Computed values

r2SCAN predicts that a Zn atom (with a share of the trapped electrons; neighbours O at 1.95, 2.00 and 2.14 Å; nearest metal Zn at 2.48 Å; 3.54 Å from the defect) at interstitial H (charge -1; as a hydroxyl; nearest metals Zn at 2.3 Å, In at 2.4 Å, Zn at 2.4 Å, Zn at 2.5 Å and Zn at 2.8 Å) in amorphous form of InGaZnO4 (remark: a learned potential made the glass; it may ionize in a larger cell; metals trap two of the electrons, and in HSE06 such forms are almost never as stable as charge +1; includes a lasting rearrangement of the glass) has a gain of s electrons in the atom's sphere (relative to the same atom without the defect) of 0.10.